Calculated properties

In substituting for As near the interface between HfO2 and In-terminated InAs(001), 8.2 Å into the InAs from interface 1, the upper cation-terminated (001) face of InAs against HfO2, at a site bonded to 4 In
functional: HSE06
remark: one site in one model; not converged with the cell's size; this method missed its lab check
position of the vertical +2 → +1 level above the top of the valence band of InAs: 0.34 eV
relaxation energy after the vertical transition from charge +2 to +1: 0.34 eV
position of the vertical +1 → +2 level above the top of the valence band of InAs: -0.25 eV
relaxation energy after the vertical transition from charge +1 to +2: 0.25 eV
configuration coordinate displacement ΔQ for the +2/+1 transition: 4.7 amu^½ Å